DFT results

orthorhombic Ba2 La2 O5 (100) (space group #55) was studied in DFT (r2SCAN) (remark: on (100), next to La and O), where its energy of H2's fragments side by side in r2SCAN equals -0.62 eV.